crystal; symmetry; theory; remark; magnetization M [μB per atom]
RbBeSb; Pnma; r²SCAN; -; 0.00
trigonal GaCuP; No. 143; r2SCAN+rVV10; -; 0.00
monoclinic OsNa2F7; No. 12; r²SCAN; -; 0.00
orthorhombic FeAcO3; No. 74; r²SCAN; -; 0.00
YVCo3; R-3m; r²SCAN; the magnetic order is undecided; 0.44
orthorhombic NiBa3Te4; No. 63; r²SCAN; the magnetic order is undecided; 0.00
BaCo2NbN3; P21/c; r²SCAN; -; 0.00
Mg3ZrB6O14; Cm; r²SCAN; -; 0.00
monoclinic ZrInMgN3; No. 11; r²SCAN; -; 0.00
Nb2V5CrBeB4; P4/mcc; r²SCAN; -; 0.00
MgB2C6; F222; r²SCAN; -; 0.00
monoclinic ZnV2Si3; No. 5; r²SCAN; the magnetic order is undecided; 0.00
monoclinic BiGa2CaAs; No. 11; r2SCAN+rVV10; -; 0.00
trigonal MnWO7Se; No. 147; r2SCAN+U+rVV10; -; 0.00
AuCrTiMoO6; Pmn21; r2SCAN+U; the magnetic order is undecided; 0.40
CaAg2VO4; P42/mcm; r2SCAN+U; -; 0.00
monoclinic Sn3CuAs5; No. 15; r2SCAN+rVV10; -; 0.00
trigonal CrFeMnLaN4; No. 145; r²SCAN; -; 0.25
CoNi5Al2; Amm2; r²SCAN; the magnetic order is undecided; 0.00
antiperovskite AlLa3C; -; SCAN; -; 0.00
monoclinic MoCuO3; No. 15; r2SCAN+U; -; 0.20
orthorhombic InTe2; No. 62; r2SCAN+rVV10; -; 0.00
tetragonal BiMnLi; No. 129; r²SCAN; -; 0.00
tetragonal Cr2Si; No. 139; r2SCAN+rVV10; -; 0.00
monoclinic NiLaB; No. 14; r²SCAN; -; 0.00
monoclinic CrO5S; No. 15; r2SCAN+U; the magnetic order is undecided; 0.00
Al2SiSe; I-42d; r²SCAN; -; 0.00
tetragonal Mn2Sm2BaSb4; No. 122; r²SCAN; 4f moments left out; 0.00
triclinic NbYO3; No. 2; r²SCAN; -; 0.00
triclinic RhAl2O5; No. 2; r²SCAN; the magnetic order is undecided; 0.00
monoclinic Zr3GaFe2Mn2Y4Sr4O24; No. 9; r²SCAN; -; 0.00
hexagonal Zr2Ba5P3; No. 187; r²SCAN; the magnetic order is undecided; 0.06